First-principles data

1. intermetallic Sc$_{3}$Ru$_{2}$Fe (No. 123): DFT (PBEsol) DOS near E$_{F}$ (about ±0.4 eV) 0.989 states/eV per atom, spin polarization P close to the Fermi level -42.60 %, maximum local spin moment 1.777 Bohr magnetons
2. ScZrN2 (P4/mmm): r²SCAN-L DOS near E$_{F}$ (about ±0.4 eV) 0.232 states/eV per atom
3. intermetallic AgAuIn$_{4}$ (No. 187), 1 + 1 superlattice: PET-OMAD-S (machine-learned potential) Debye temperature from elastic wave velocities 136.6 K
4. Y2Ir2AlGa2 (Cm): HSE12s DOS near E$_{F}$ (about ±0.4 eV) 0.405 states/eV per atom
5. Cd2ZnHgS4 (Pm), 1 + 1 superlattice: DFT (PBEsol) mean atomic volume 23.5 Å3/atom
6. Ta$_{4}$Pt$_{4}$SiGe$_{3}$ (No. 6): DFT (PBEsol) DOS near E$_{F}$ (about ±0.4 eV) 0.515 states/eV per atom
7. intermetallic Hf$_{2}$Ti$_{2}$In (No. 47), 1 + 1 superlattice: r2SCAN meta-GGA mean atomic volume 20.1 Å3/atom
8. NdHg (Pm-3m): LDA+U (remark: doubtful: the run may have ended in a false, metastable or unconverged electronic or spin state) magnetic moment 2.06 μB/atom
9. K$_{2}$AlRhSeS$_{3}$ (No. 8), 1 + 1 superlattice: HSE06 hybrid DFT average distance from Rh to its 6 nearest neighbors 2.441 Å, average distance from Al to its 6 nearest neighbors 2.473 Å
10. intermetallic OsRuAl$_{4}$ (No. 14), 2 + 2 superlattice: TASK (remark: doubtful: differences from other cells or methods may come from unequal k-meshes, smearings or other settings) DOS near E$_{F}$ (about ±0.4 eV) 0.323 states/eV per atom
11. intermetallic HfTiIr (No. 74): r2SCAN meta-GGA crystallographic density D$_{x}$ 13.51 g/cc, mean NN distance 2.717 Å, lattice constant a 5.309 Å, lattice constant b 5.467 Å, cell length c 7.091 Å, average distance from Hf to its 16 nearest neighbors 3.122 Å
12. orthorhombic silicon disulfide (No. 72): TM computed bandgap energy 3.04 eV
13. Fe$_{2}$SiSe (No. 63): r2SCAN meta-GGA magnetic moment 0.94 μB/atom
14. FeCoPt6 (Fm-3m), 1 + 1 superlattice: r2SCAN meta-GGA mean atomic volume 14.6 Å3/atom
15. MgSnPAs (No. 9): HSE06 hybrid DFT CBM effective mass 0.12 m₀
16. intermetallic NbTaGa (No. 194): PBEsol+DMFT largest paramagnetic-state d-shell local moment at long times 0.067 Bohr magnetons, largest instantaneous d-shell magnetic moment 1.745 Bohr magnetons, mass enhancement m*/m 1.053
17. Ti2RhAu3 (P4mm): DFT (PBEsol) computed bandgap energy 0.00 eV
18. intermetallic Zr$_{2}$SnPt (No. 12), 2 + 2 superlattice: DFT (PBEsol) Debye temperature from elastic wave velocities 251.6 K
19. intermetallic FeMoCoPt (No. 123), 2 + 2 superlattice: PBEsol+DMFT largest paramagnetic-state d-shell local moment at long times 2.283 Bohr magnetons, largest instantaneous d-shell magnetic moment 2.633 Bohr magnetons
20. calcium lead phosphide (CaPbP$_{2}$) (No. 122): PBE0 computed bandgap energy 2.08 eV
21. Co$_{2}$AsTe$_{2}$, ultrathin sheet, two layers, turned 180°, Te over Te: r²SCAN+D3(BJ) WF 4.72 eV
22. intermetallic RuInSn (No. 125), 2 + 2 superlattice: DFT (PBEsol) mean atomic volume 19.9 Å3/atom
23. intermetallic Cu$_{5}$Sn (No. 155): r2SCAN meta-GGA DOS near E$_{F}$ (about ±0.4 eV) 0.279 states/eV per atom
24. CsNiS2 (R-3m): SOGGA DOS near E$_{F}$ (about ±0.4 eV) 0.653 states/eV per atom, spin polarization P close to the Fermi level 45.02 %, maximum local spin moment 0.610 Bohr magnetons